Computed values

Formula; System; Functional; Remark; Result
N_O near the SiO2/Al0.25Ga0.75N polar-face interfaces; 1.2 Å into the amorphous SiO2 from interface 2, the N face, (000-1), of Al0.25Ga0.75N against SiO2, at a site bonded to 2 Si; HSE06 hybrid DFT; "one site in one model; includes a wider rearrangement of the stack; not converged with the cell's size; this method missed its lab check"; "thermodynamic charge-state transition energy (+1/-1) measured from the valence band top of amorphous SiO2 3.25 eV; depth of the (+1/-1) defect level below the conduction band edge of amorphous SiO2 4.22 eV"
Pt(111) with a quarter monolayer of Cl; -; r2SCAN+rVV10; "the slab's magnetism may be an artefact; the clean slab's structure differs between functionals; the added element's arrangement is assumed"; work function 5.41 eV